| crystal | symmetry | functional | electron effective mass [m_0] |
|---|---|---|---|
| tetragonal K3Cd2Cl7 | I4/mmm | DFT (LDA) | 0.41 |
| rhombohedral Ag2TaNbO6 | R-3 | mBJ | 0.60 |